Simulation summary

crystal  symmetry  theory  net moment [μB/atom]
Np6PuO12  R-3  r2SCAN meta-GGA  1.37
Co2ZnSn  No. 123  r2SCAN meta-GGA  0.00
NaGd2F7  No. 166  r2SCAN meta-GGA  0.00
Cs3BaTc2O8  No. 164  r2SCAN meta-GGA  0.21
UCo2Zn20  No. 227  r2SCAN meta-GGA  0.09
γ-Cu2V2O7  -  r2SCAN meta-GGA  0.00
Sc6GaTe2  No. 189  r2SCAN meta-GGA  0.00
Pd3Pt  No. 139  r2SCAN meta-GGA  0.45
Fe2P5O15  No. 7  r2SCAN+U  0.05
Fr2FeF6  No. 139  r2SCAN+U  0.44
La3Co2Zn3  No. 63  r2SCAN meta-GGA  0.00
RbTl2NpBr6  P21/c  r2SCAN+U  0.40